| crystal | system | functional | remark | cumulative average reaction energy up to this coverage, starting from zero [eV] | average reaction energy from 2.5 per nm² to this coverage [eV] |
|---|---|---|---|---|---|
| initially bare TiO2-terminated tetragonal SrTiO3(001) surface with 2 F in place of each of 5.0 O per nm² | reaction O(surface) + 2 HF(g) → 2 F(surface) + H2O(g), 1.21 nm² surface cell | r²SCAN+rVV10 | not checked against measurements; a rebuilt layer, which a real surface needn't reach; the slab may be too thin | -2.44 | -2.33 |